Simulation summary

r2SCAN predicts that K2LiVO4 (C2/m, #12) has a formation energy of -2.45 eV/atom.